Calculated properties

At the LDA level, Al_In (5-fold site) in indium sulphide [P6₁] (substituted fraction x = 1/12) (remark: doubtful: it includes the strain energy of another functional's geometry) shows a substitution energy of -1.2 eV.